Calculated properties

## carbon (Fd-3m), Se on a lattice site
HSE06 results
distance between Se and its nearest neighbor C in the +2 charge state: 1.77 angstrom
displacement of Se from the lattice site in charge state +2: 0.00 angstrom
distance between Se and its nearest neighbor C in the +1 charge state: 1.78 angstrom
displacement of Se from the lattice site in charge state +1: 0.12 angstrom
distance between Se and its nearest neighbor C in the 0 charge state: 1.81 angstrom
displacement of Se from the lattice site in charge state 0: 0.22 angstrom